r2SCAN ΔSCF on r2SCAN+rVV10 geometries gives a B atom (bonded to 4 H and B, and to 2 W of the surface) of intact adsorbed B2H6 on bare W(110) (coverage 0.88 per nm²) (remark: its lab check passed, but had no case like this; partly dissociated, with a bond stretched by over 18%; at best metastable, as a reacted form is lower) a B 1s core-level binding energy relative to E_F (calibrated against one experimental peak) of 190.37 eV.
HSE06 ΔSCF on r2SCAN+rVV10 geometries gives a B atom (bonded to 3 Cl, and to O of the surface) of intact adsorbed BCl3 on (101) surface of α-cristobalite SiO2 with a single-silanol density of 4.9 nm⁻² (surface coverage 0.61 nm⁻²) (remark: its lab check passed, but had no case like this) a B 1s BE (vs. E_vac of the adsorbate-free surface, one-point calibration to experiment) of 198.87 eV.
r2SCAN ΔSCF on r2SCAN+rVV10 geometries gives a B atom (bonded to 3 Cl, and to N of the surface) of intact adsorbed BCl3 on (2×1)-reconstructed Si(100) surface with one Si–NH2 and one Si–H per dimer, all Si–NH2 on the same side of the row (surface coverage 0.85 nm⁻²) (remark: its lab check passed, but had no case like this) a B 1s BE (vs. E_vac of the adsorbate-free surface, one-point calibration to experiment) of 196.89 eV.
PBEsol ΔSCF on r2SCAN+rVV10 geometries gives a B atom (in B2H5; bonded to 3 H and B, and to N of the surface; one of 2 alike) of the adsorbed product of the step N-H* + B2H6 → N-B2H5* + H2 on β-Si3N4(0001) termination carrying 6.0 NH2 + 6.0 NH per nm² (surface coverage 0.67 nm⁻²) (remark: its lab check passed, but had no case like this; the product may have lower forms) a B 1s BE (vs. E_vac of the adsorbate-free surface, one-point calibration to experiment) of 193.83 eV.
PBEsol ΔSCF on r2SCAN+rVV10 geometries gives a B atom (bonded to 3 F, and to O of the surface) of intact adsorbed BF3 on Ir(111)-(2×2) with 0.25 ML of O in fcc sites (surface coverage 0.98 nm⁻²) (remark: its lab check passed, but had no case like this; a bond of the surface opens) a B 1s core-level binding energy relative to E_F (calibrated against one experimental peak) of 192.40 eV.